Computed values

formula & space group & case & theory & energy of formation [eV] \\
\hline
Ca$_{3}$Au$_{9}$Sn$_{2}$ & C2/m, no. 12 & neutral interstitial helium atom ($\mathrm{He_{i}}$), 28-atom supercell, elemental reference states & PET-OMat-S (machine-learned potential) & 0.81 \\